First-principles data

ordered Ga<sub>0.8</sub>Al<sub>0.2</sub>As (I-4) was studied in r2SCAN (remark: without LO-TO splitting), where its highest Γ-point phonon frequency equals 351 cm^-1.